{"formula": "Ru₂Al₃", "sg": "I4/mmm, No. 139", "case": "boron interstitial, in 1 bar B₂H₆ + 1 bar H₂, provided no compound precipitates", "xc": "RPBE on rescaled r2SCAN geometries", "remark": "not checked against measurements; beyond the dilute limit, so only a formal value", "base-10 logarithm of the solid solubility of boron at 400 °C in atoms per matrix atom": -1.9, "base-10 logarithm of the solid solubility of boron at 800 °C in atoms per matrix atom": 0.6}